Calculated properties

Within r2SCAN+rVV10, polar orthorhombic (Pca21) Hf₀.₅Zr₀.₅O₂ with Y on 6.25% of the cation sites and Ta on 6.25% of the cation sites (fully relaxed, single Hf₁₄Zr₁₄Y₂Ta₂O₆₄ SQS) is found to have a mean Y charge state from Bader partitioning, positive for electron loss of 2.25 e, a mean Hf charge state from Bader partitioning, positive for electron loss of 2.73 e, a mean Zr charge state from Bader partitioning, positive for electron loss of 2.69 e, a mean Ta charge state from Bader partitioning, positive for electron loss of 3.04 e and a mean O charge state from Bader partitioning, positive for electron loss of -1.35 e.
Within PBE0-D3(BJ)//ωB97X-D3(BJ), gaseous Zn(NiPr2) (name: (diisopropylamido)zinc) (remark: not checked against measurements) is found to have a vertical ionization energy of 7.06 eV, an EA_v of 0.95 eV, an EA (adiabatic) of 1.23 eV and a first VDE of the corresponding monoanion of 1.58 eV.